At the LDA level, As$_2$Ba$_4$Cs$_3$RbSb$_2$ (I4mm, #107) (remark: doubtful) shows a hole eff. mass (directional harmonic avg.) of 1.097 m0. At the HSE06 level, a (10-10) film of CrPdP (about 11 Å thick, with Mn for the outermost Cr) shows an E$_{vac}$ − E$_F$ of 4.03 eV. At the SevenNet-0+D3(BJ) (machine-learned potential) level, gallium incorporated on the germanium sublattice (site 1 of 6) in Ge$_{11}$Si (C2, #5) (1 in every 44 substituted) shows a substitutional energy of 0.06 eV. At the HISS+SOC level, LaAgOSe (P4/nmm) shows an electron effective mass m* of 0.30 m0. According to PBEsol, Cu$_6$Mn$_3$Ni$_6$Sc (R3, #146) has an electronic DOS in a window of about ±0.4 eV centered on the Fermi energy of 0.648 states/eV per atom, a spin polarization near the Fermi level of 2.32 %, a largest atomic spin magnetic moment of 3.350 Bohr magnetons and an enthalpy of mixing ΔH$_{mix}$ from the R32 end members Sc$_2$Ni$_3$Cu$_3$ and Mn$_2$Ni$_3$Cu$_3$ of -5.063 meV atom⁻¹. According to r2SCAN, Sr8TeSe3H8 (C2/m) has a ΔH$_f$ of -1.27 eV atom⁻¹. According to GAM, a neutral Sn vacancy (6-fold site) in ZrCuSn (P31m) (27-atom cell) has an electronic DOS in a window of about ±0.4 eV centered on the Fermi energy of 0.537 states/eV per atom. At the WC level, a neutral aluminum-on-antimony antisite defect in AlIn$_5$P$_4$Sb$_2$ (Pmm2, #25) (24-atom host supercell, chemical potentials taken from the elemental phases) (remark: doubtful: it includes the strain energy of another functional's geometry) shows an E$_{form}$ of 1.70 eV. According to PBEsol+D3, Mg$_2$STe$_3$Zn$_2$ (Pm, #6) has a calculated widest DOS gap near the Fermi level E$_F$ of 1.371 eV and a calculated highest occupied to lowest unoccupied eigenvalue gap of 1.371 eV. According to r2SCAN, the neutral nickel vacancy (site 1 of 2) in CoNi$_2$W (I$\bar{4}$m2, #119) (supercell of 32 atoms) has an electronic DOS in a window of about ±0.4 eV centered on the Fermi energy of 0.725 states/eV per atom. According to rev-vdW-DF2, the neutral selenium vacancy (site 1 of 2) in MoSeTe$_3$Ti (P3m1, #156) (supercell of 36 atoms) has an electronic DOS in a window of about ±0.4 eV centered on the Fermi energy of 0.650 states/eV per atom. At the HSE06 level, a neutral O vacancy (site 5 of 6) in Zn3InFeO6 (R3m) (33-atom cell, from the pure elements) (remark: not the ground state; doubtful: it includes the strain energy of another functional's geometry) shows an E$_{form}$ of 4.20 eV.